Computed values

Formula, Case, Functional, Remark, Result
amorphous phase of Ta₃N₅, one N2 molecule, r2SCAN+rVV10, "not checked against measurements; a learned potential made the glass; for the intact gas, which may also react with the glass", "solution energy at the most stable site (relative to the free gas, negative if bound, median of 5 cells) 1.19 eV; median solution energy over 5 cells with zero-point correction (most favourable site in each, relative to the free gas, negative if bound) 1.26 eV"
amorphous phase of GeSe₂, one HCl molecule, r2SCAN on r2SCAN+rVV10 geometries, not checked against measurements; a learned potential made the glass; in some cells counted from a lower form of the glass, "solution energy at the most stable site (relative to the free gas, negative if bound, median of 5 cells) -0.21 eV"
amorphous Si₅₂N₅₆H₁₆ (a model of Si-rich SiN:H at 13 at.% H concentration), one H2 molecule, PBE0-D3(BJ) on r2SCAN+rVV10 geometries, not checked against measurements; the glass is a bond-switching model, "solution energy at the most stable site (relative to the free gas, negative if bound, median of 5 cells) -0.16 eV"
amorphous phase of LaAlO₃, one Ar atom, r2SCAN on r2SCAN+rVV10 geometries, "not checked against measurements; a learned potential made the glass; in some cells counted from a lower form of the glass, or a structure isn't fully relaxed", "solution energy at the most stable site (relative to the free gas, negative if bound, median of 5 cells) 1.09 eV"